Simulation summary

Formula  Case  Theory  Remark  Result
wet-etch step in which aqueous OH⁻ breaks the Ta-O bond of the Ta2O5 cluster model TaO(OH)2-OTaO(OH)2  hydrolytic pathway, 1 M etchant, 2 added explicit waters  r²SCAN-D4/SMD//B3LYP-D4  this method missed its lab check; includes the metal's uptake of water; the metal may hold too few waters; forms with a further bridge, which can be much lower, were left out  ΔG(separated reactants → reactant complex) at 25 °C -121.4 kJ/mol; relative Gibbs energy of the post-reaction complex (25 °C, separated reactants as zero) -76.5 kJ/mol
aqueous reaction of HF2⁻ and NH4⁺ with Si(NH2)2(OH)-N(SiH3)2 (a model cluster for Si3N4) that breaks the Si–N bond  extra explicit H2O: 3, etchant: 1 mol/L, preassociated, mechanism: associative  r²SCAN-D4/SMD//B3LYP-D4  this method missed its lab check  ΔG(separated reactants → reactant complex) at 25 °C -3.9 kJ/mol; relative Gibbs energy of TS1 (Si-F formation, 25 °C, separated reactants taken as zero) 24.4 kJ/mol; free energy of intermediate 1 (adduct) at 25 °C with respect to the separated reactants -31.1 kJ/mol; ΔG(TS2, 2 H transfers) vs. separated reactants at 25 °C 0.7 kJ/mol; free energy of intermediate 2 (an adduct) with respect to the isolated reactants at 25 °C -30.8 kJ/mol; relative Gibbs energy of the third transition state (Si-F bond formation, 25 °C, separated reactants = 0) 13.7 kJ/mol
the aqueous cleavage of the Si-O bond of SiF3-OSi(OH)3 (a cluster model of SiO2) by acetic acid  3 further explicit waters, etchant at 1 mol/L, associative path  ωB97M-V/SMD//B3LYP-D4  this method missed its lab check  ΔG(separated reactants → reactant complex) at 25 °C 12.3 kJ/mol; relative Gibbs energy of TS1 (Si-O formation, 25 °C, separated reactants taken as zero) 16.2 kJ/mol; free energy of intermediate 1 (adduct) at 25 °C with respect to the separated reactants 15.5 kJ/mol; G_rel(TS2) at 25 °C (Si–O bond making, isolated reactants = 0) 40.5 kJ/mol; free energy of intermediate 2 (an adduct) with respect to the isolated reactants at 25 °C 17.2 kJ/mol; G_rel of the 3rd TS (Si–O bond scission with H transfer, T = 25 °C, zero at isolated reactants) 48.8 kJ/mol
wet-etch step in which aqueous OH⁻ breaks the Si-O bond of the SiO2 cluster model Si(OH)2F-OSiH3  4 added explicit waters, c(etchant) = 1 mol/L, along the associative path  ωB97M-V/C-PCM//B3LYP-D4  this method missed its lab check  ΔG(separated reactants → reactant complex) at 25 °C -32.5 kJ/mol; free energy of TS1 with respect to the isolated reactants at 25 °C (Si–O formation with 2 H transfers) 18.1 kJ/mol; Gibbs free energy change for forming the intermediate adduct from the separated reactants at 25 °C -28.8 kJ/mol; ΔG_TS2 relative to the free reactants (Si-O breaking, T = 25 °C) 10.8 kJ/mol; relative Gibbs energy of the post-reaction complex (25 °C, separated reactants as zero) -25.6 kJ/mol
breaking of the Ti-O bond by aqueous F⁻ in titanium silicate modeled as the cluster Ti(OSiH3)2(OH)-OSiH3  3 extra explicit H2O, [etchant] = 1 M, incoming ligand coordinates to the metal first  ωB97M-V/SMD//B3LYP-D4  this method missed its lab check; includes the metal's uptake of water; the metal may hold too few waters; forms with a further bridge, which can be much lower, were left out  ΔG(separated reactants → reactant complex) at 25 °C 19.9 kJ/mol; relative Gibbs energy of TS1 (Ti-F formation, 25 °C, separated reactants taken as zero) 25.3 kJ/mol; relative free energy ΔG of IM1 at 25 °C (bond still intact, new ligand other than water at the metal centre, separated reactants taken as zero) -10.4 kJ/mol; TS2 free energy referenced to the free reactants (H-transfer step, T = 25 °C) 30.9 kJ/mol; ΔG of the second intermediate vs. separated reactants (bond intact, new ligand other than H2O on the metal, 25 °C) 16.3 kJ/mol; relative Gibbs energy of the post-reaction complex (25 °C, separated reactants as zero) 11.2 kJ/mol
the aqueous cleavage of the In-N bond of In(OH)F(H2O)-NHIn(OH)2(H2O) (a cluster model of InN) by acid hydrolysis with H3O⁺  3 further explicit waters, etchant at 1 mol/L, hydrolysis  ωB97M-V/SMD//B3LYP-D4  this method missed its lab check; includes the metal's uptake of water; the metal may hold too few waters; forms with a further bridge, which can be much lower, were left out  ΔG(separated reactants → reactant complex) at 25 °C -77.0 kJ/mol; Gibbs free energy of the TS relative to separated reactants, In-N cleavage with H transfer, at 25 °C 2.7 kJ/mol; relative Gibbs energy of the post-reaction complex (25 °C, separated reactants as zero) -88.5 kJ/mol
the aqueous oxidation of the Si-Si bond of SiH3-SiH3 (a cluster model of silicon) by H2O2  4 further explicit waters, etchant at 1 mol/L, multistep oxidation  ωB97M-V/SMD//B3LYP-D4  this method missed its lab check  ΔG(separated reactants → reactant complex) at 25 °C 28.4 kJ/mol; relative Gibbs energy of the intermediate (bond unbroken, 25 °C, separated reactants = 0) 98.0 kJ/mol; Gibbs energy at 25 °C of the second activated complex (formation of Si–O, scission of Si–Si and O–O, transfer of hydrogen) taking the separated reactants as zero 126.9 kJ/mol; relative Gibbs energy of the post-reaction complex (25 °C, separated reactants as zero) -478.8 kJ/mol
the aqueous cleavage of the Si-O bond of SiF3-OSiH3 (a cluster model of SiO2) by water  2 further explicit waters, in pure water, associative path  PBE0-D3(BJ)/SMD//B3LYP-D4  this method missed its lab check  ΔG(separated reactants → reactant complex) at 25 °C 23.4 kJ/mol; free energy of intermediate 1 (adduct) at 25 °C with respect to the separated reactants 8.3 kJ/mol; TS2 free energy referenced to the free reactants (H-transfer step, T = 25 °C) 28.3 kJ/mol; free energy of intermediate 2 (an adduct) with respect to the isolated reactants at 25 °C 13.8 kJ/mol; Gibbs free energy of TS3 (H transfer) relative to the separated reactants at 25 °C 25.1 kJ/mol; Gibbs energy of the third reaction intermediate (adduct) minus the summed Gibbs energies of the individual reactants at 25 °C 26.7 kJ/mol
the aqueous cleavage of the Si-N bond of SiF3-NHCH3 (a cluster model of SiCN) by HF  3 further explicit waters, etchant at 1 mol/L, associative path  PBE0-D3(BJ)/SMD//B3LYP-D4  this method missed its lab check  ΔG(separated reactants → reactant complex) at 25 °C 28.0 kJ/mol; free energy of TS1 with respect to the isolated reactants at 25 °C (Si–F formation with 2 H transfers) 33.2 kJ/mol; free energy of intermediate 1 (adduct) at 25 °C with respect to the separated reactants -0.1 kJ/mol; free energy of intermediate 2 (an adduct) with respect to the isolated reactants at 25 °C -57.4 kJ/mol; relative Gibbs energy of the third transition state (Si-O bond formation, 25 °C, separated reactants = 0) -41.2 kJ/mol; Gibbs energy of the third reaction intermediate (adduct) minus the summed Gibbs energies of the individual reactants at 25 °C -75.3 kJ/mol
wet-etch step in which aqueous OH⁻ and N(CH3)4⁺ together break the Si-N bond of the SiCN model Si(CH2SiH3)(OH)2-NHSiH3  extra explicit H2O: 3, etchant: 1 mol/L, preassociated, mechanism: associative  PBE0-D3(BJ)/SMD//B3LYP-D4  this method missed its lab check  ΔG(separated reactants → reactant complex) at 25 °C -15.4 kJ/mol; relative Gibbs energy of TS1 (Si-O formation, 25 °C, separated reactants taken as zero) 48.1 kJ/mol; free energy of intermediate 1 (adduct) at 25 °C with respect to the separated reactants 25.5 kJ/mol; TS2 free energy referenced to the free reactants (H-transfer step, T = 25 °C) 50.8 kJ/mol; free energy of intermediate 2 (an adduct) with respect to the isolated reactants at 25 °C 47.9 kJ/mol; Gibbs free energy of TS3 (Si-N bond cleavage) relative to the separated reactants at 25 °C 55.8 kJ/mol
Sn–N bond cleavage in SnF3-NHSn(OH)3 (a cluster model of an oxidized tin nitride surface) by HF in aqueous solution  3 extra explicit H2O, [etchant] = 1 M, incoming ligand coordinates to the metal first  PBE0-D3(BJ)/SMD//B3LYP-D4  this method missed its lab check; includes the metal's uptake of water; the metal may hold too few waters; forms with a further bridge, which can be much lower, were left out  ΔG(separated reactants → reactant complex) at 25 °C -143.6 kJ/mol; free energy of TS1 with respect to the isolated reactants at 25 °C (Sn–F formation with 2 H transfers) -83.1 kJ/mol; G(intermediate) − G(separated reactants) at 25 °C (bond intact, new non-aqua ligand on the metal) -174.4 kJ/mol; relative Gibbs energy of the post-reaction complex (25 °C, separated reactants as zero) -186.0 kJ/mol
aqueous cleavage of the Ge-Ge bond of Ge(OGeH3)2(GeH3)-GeH3 (a cluster model of germanium under its native oxide) by F⁻  reactants plus 3 explicit H2O, etchant conc. 1 M, direct non-adduct route  PBE0-D3(BJ)/SMD//B3LYP-D4  this method missed its lab check  ΔG(separated reactants → reactant complex) at 25 °C 36.0 kJ/mol; first-intermediate Gibbs energy relative to separated reactants, with the bond cleaved and a new group on the center at 25 °C 108.8 kJ/mol; Gibbs free energy change at 25 °C from the separated reactants to the second intermediate, with the bond broken and a new group bonded to the central atom 121.9 kJ/mol; Gibbs free energy of TS3 (H transfer) relative to the separated reactants at 25 °C 126.0 kJ/mol; relative Gibbs energy of the post-reaction complex (25 °C, separated reactants as zero) 47.2 kJ/mol
cleavage of the Mo–O bond by HF in water for the MoO2(OH)-OMoO2OH cluster model of MoO3  6 extra explicit H2O, [etchant] = 1 M, incoming ligand coordinates to the metal first  ωB97M-V/C-PCM//B3LYP-D4  this method missed its lab check; includes the metal's uptake of water; the metal may hold too few waters; forms with a further bridge, which can be much lower, were left out  ΔG(separated reactants → reactant complex) at 25 °C -22.2 kJ/mol; first transition-state free energy with respect to infinitely separated reactants (molybdenum–fluorine bond formation and hydrogen transfer, 25 °C) -19.1 kJ/mol; relative free energy ΔG of IM1 at 25 °C (bond still intact, new ligand other than water at the metal centre, separated reactants taken as zero) -63.5 kJ/mol; TS2 free energy referenced to the free reactants (H-transfer step, T = 25 °C) -7.7 kJ/mol; ΔG of the second intermediate vs. separated reactants (bond intact, new ligand other than H2O on the metal, 25 °C) -29.8 kJ/mol; Gibbs free energy of TS3 (Mo-O bond cleavage) relative to the separated reactants at 25 °C -0.7 kJ/mol
cleavage of the Sn–O bond by H3PO4 in water for the Sn(OH)3-OSn(OH)3 cluster model of SnO2  1 additional explicit water molecule(s), 1 M etchant, pathway starting with coordination of the new group to the metal  LC-ωPBE-D3(BJ)/SMD//B3LYP-D4  this method missed its lab check; includes the metal's uptake of water; the metal may hold too few waters; forms with a further bridge, which can be much lower, were left out  ΔG(separated reactants → reactant complex) at 25 °C -24.7 kJ/mol; relative free energy ΔG of IM1 at 25 °C (bond still intact, new ligand other than water at the metal centre, separated reactants taken as zero) -75.3 kJ/mol; TS2 free energy referenced to the free reactants (H-transfer step, T = 25 °C) -57.6 kJ/mol; ΔG of the second intermediate vs. separated reactants (bond intact, new ligand other than H2O on the metal, 25 °C) -70.3 kJ/mol; relative Gibbs energy of the post-reaction complex (25 °C, separated reactants as zero) -31.8 kJ/mol
Si-Si bond breaking in Si(OH)F-Si by HF2⁻/NH4⁺ in water, edge site, ten-atom Si cage with H termination, (100)-face cluster model  extra explicit H2O: 3, etchant: 1 mol/L, preassociated, mechanism: associative  ωB97M-V/C-PCM//B3LYP-D4  this method missed its lab check  ΔG(separated reactants → reactant complex) at 25 °C 18.3 kJ/mol; free energy of TS1 with respect to the isolated reactants at 25 °C (Si–F formation with 2 H transfers) 45.4 kJ/mol; free energy of intermediate 1 (adduct) at 25 °C with respect to the separated reactants 16.1 kJ/mol; ΔG_TS2 (Si-Si breaking, T = 25 °C, relative to the free reactants) 41.9 kJ/mol; Gibbs free energy change at 25 °C from the separated reactants to the second intermediate, with the bond broken and a new group bonded to the central atom 36.5 kJ/mol; relative Gibbs energy of the post-reaction complex (25 °C, separated reactants as zero) -108.0 kJ/mol
cleavage of the Si(OH)2-Si back bond (the Si-Si bond) by water with H3PO4 as helper on an edge of a ten-atom Si cluster capped with H, representing a Si(100) face, in aqueous solution  3 added explicit waters, c(etchant) = 1 mol/L, along the associative path  ωB97M-V/C-PCM//B3LYP-D4  this method missed its lab check  ΔG(separated reactants → reactant complex) at 25 °C 13.5 kJ/mol; relative Gibbs energy of TS1 (Si-O formation, 25 °C, separated reactants taken as zero) 71.0 kJ/mol; free energy of intermediate 1 (adduct) at 25 °C with respect to the separated reactants 68.1 kJ/mol; G(TS2) − G(separated reactants) for Si–Si cleavage with H transfer at 25 °C 92.5 kJ/mol; Gibbs free energy change at 25 °C from the separated reactants to the second intermediate, with the bond broken and a new group bonded to the central atom 72.6 kJ/mol; Gibbs free energy of TS3 (H transfer) relative to the separated reactants at 25 °C 82.9 kJ/mol